Computed values

According to DFT-HSE06, SrPtSi3 in I4mm, no. 107 has a bulk modulus B of 108 GPa.

At the DFT-r2SCAN level, AgAl4 in R-3m, no. 166 (-1% axial strain in the [11-20] direction) shows an average volume per atom of 16 Å3/atom.

According to DFT-HSE06, LiCuGa2SeS3 in Cm, no. 8 has an average volume per atom of 20 Å3/atom.

At the optB88-vdW level, Ti4Ta4SiGe3 in Amm2, no. 38 ((100) biaxial strain, ε = -2.4%) shows a near-Fermi-level density of states (DOS, window half-width ≈ 0.4 eV) of 0.592 states/eV per atom.

According to DFT-PBEsol, Cs2LiInF6 in P-3m1, no. 164 has a bulk modulus B of 23 GPa.

At the HISS level, MnFe2Co3 in P4/mmm, no. 123 shows a total magnetic moment per atom of 2.4 μ_B/atom.

At the PBE0-1/3 level, wurtz-stannite Ag2CdSiS4 (remark: without LO-TO splitting) shows a maximum zone-center phonon frequency (no LO-TO splitting) of 540 cm-1.

According to DFT-PBEsol, MgCdZnMoO6 in R3 has a θ_D from elastic constants of 487.2 K.

According to DFT-r2SCAN, NbCu4 in I4/m, no. 87 has a formation energy per atom of 0.1 eV per atom.

According to DFT (LDA), NbWSe4 in Cm, no. 8 has a calculated electronic band gap of 0.0 eV.

According to DFT-r2SCAN, Na2YGaS4 in I-4 has a D_calc of 2.622 g/cm^3, an average distance from each atom to its closest neighbor of 2.454 Å, a lattice constant a of 6.439 Å and a mean distance d_avg of the 4 nearest atoms from the Y site of 2.603 Å.

According to HSEsol, CsZn4P3 in P4/mmm, no. 123 (uniaxially strained by +2.4% along [001], zero transverse strain) has a calculated electronic band gap of 0.9 eV.

At the PBEsol+SOC level, GdOCl in P4/nmm shows a calculated electronic band gap of 1.4 eV.

At the DFT-r2SCAN level, Cs3ClBr2 in P-3m1, no. 164 shows a wavenumber of the lowest-lying optical phonon at the Brillouin zone centre (negative if imaginary) of 39.04 cm-1.

According to DFT-r2SCAN, AgCuHgGeS4 in I-4, no. 82 has a formation energy per atom of -0.4 eV per atom.

According to DFT-r2SCAN, BGa2As2Sb in P3m1, no. 156 has an electron band mass of 0.20 m0.